## CuTa4B (P4/mcc, tetragonal)
r²SCAN results
color coordinate L*: 80
CIELAB a*: 2
CIE b*: 5
C*: 6

## CaTi$_{2}$Ir$_{3}$ (P4/mmm)
r²SCAN results
color coordinate L*: 77
CIELAB a*: 1
CIE b*: 4
C*: 4